DFT results

Calculations on a surface In atom (bonded to 3 P, and to N of the adsorbate; 0.1 Å below the adsorbate-free surface's top heavy atom) beside the adsorbed product of the step NH3 → NH2* + H* (NH3 dissociates at a bond to H) on bare InP(110) (coverage 0.68 per nm²) with HSE06 ΔSCF on r²SCAN+rVV10 geometries (remark: its lab check passed, but had no case like this; its calibration, in a metal, may not carry over; the product may have lower forms) yield a binding energy Eb of the indium 3d5/2 level with respect to the vacuum level of the surface without adsorbates (calibrated to one measured line) of 448.83 eV.

Calculations on a surface In atom (bonded to 5 O, and to O of the adsorbate; 1.4 Å below the adsorbate-free surface's top heavy atom; one of 2 alike) beside reacted hexafluoroacetylacetone (enol) (split into C5HF6O2 (on In) and H (on O)) on hydroxylated (111)-oriented slab of bixbyite In₂O₃ with 3.4 bridged OH groups per nm² (coverage 0.56 per nm²) with r²SCAN ΔSCF on r²SCAN+rVV10 geometries (remark: its lab check passed, but had no case like this; its calibration, in a metal, may not carry over; other products may be lower) yield a binding energy Eb of the indium 3d5/2 level with respect to the vacuum level of the surface without adsorbates (calibrated to one measured line) of 448.55 eV.